First-principles data

orthorhombic intermetallic Pd3CuGa2 in Ibam, orthorhombic, (0 1 0)-oriented surface, 6.6 Å film | HSE12s | density of states within about 0.2 eV of the Fermi level: 0.230 states/eV per atom
hexagonal Sc8Te (scandium telluride) in P-62m, hexagonal, (10-10)-oriented surface, 7.2 Å film | hybrid DFT (HSE06) | density of states within about 0.2 eV of the Fermi level: 0.843 states/eV per atom
Hf2TaSi2 (hafnium tantalum silicide), (100)-cut slab, about 14 Å thick (on the ordered crystal's own axes) | DFT (LDA) | density of states within about 0.2 eV of the Fermi level: 0.721 states/eV per atom
Cu8Sn in I4/mmm | hybrid DFT (HSE06) (remark: doubtful) | density of states within about 0.2 eV of the Fermi level: 0.198 states/eV per atom